Calculated properties

Q: What does SevenNet-0 (machine-learned potential) give for Na2NbO3F (space group I4mm)?
A: The E_f is -2.48 eV/atom.

Task: estimate the LDA result for Be2CdZnSe4 (space group R3m).
Answer: E_f -0.63 eV/atom

Task: estimate the HSE06 result for Sn2SSe2Te (space group P3m1) (remark: doubtful: it includes the strain energy of another functional's geometry).
Answer: E_f -0.28 eV/atom

Q: What does PBEsol give for Cu3Sc2AlO6 (space group C2/m)?
A: The E_f is -2.31 eV/atom.

Q: What does optB86b-vdW give for LaI3 (space group Cmcm)?
A: The E_f is -1.96 eV/atom.
As measured, LaI3 (Cmcm) has a formation enthalpy of -1.81 eV/atom (orthorhombic).

Q: What does r2SCAN+rVV10 give for Sn2S3 (space group C2/m)?
A: The E_f is -0.52 eV/atom.
In experiments on Sn2S3 (Pnma), the formation enthalpy is -63 kcal/mol (298 K).

Task: estimate the r2SCAN+SOC result for CaIn4Zn2 (space group I4/mmm).
Answer: E_f -0.19 eV/atom

Task: estimate the rSCAN result for Y2CuAu (space group Fm-3m).
Answer: E_f -0.58 eV/atom

Task: estimate the PBEsol result for CsRbK2Br4 (space group P2/m).
Answer: E_f -1.86 eV/atom

Q: What does SOGGA give for TaW2 (space group Fd-3m)?
A: The E_f is 0.09 eV/atom.

Task: estimate the PET-MAD-S 1.6+D3(BJ) (machine-learned potential) result for Te4Sb3AsBr4 (space group Cm).
Answer: E_f -0.44 eV/atom

Q: What does PET-OMat-S (machine-learned potential) give for ScPtPd2 (space group P4/mmm)?
A: The E_f is -0.92 eV/atom.